Calculated properties

| Crystal | Space group | Case | Theory | Remark | Hole mass (harmonic mean over directions) [m_e] |
|---|---|---|---|---|---|
| C8H6I4 | No. 2 | pressure: 3 GPa | rVV10 | - | 0.836 |
| HfAg2S2Se | No. 12 | - | r2SCAN | - | 0.669 |
| SiGeC2 | No. 156 | pressure: 2 GPa | PBEsol | - | 0.576 |
| HfAl2MnO6 | No. 146 | - | r2SCAN | not the ground state; doubtful | 3.301 |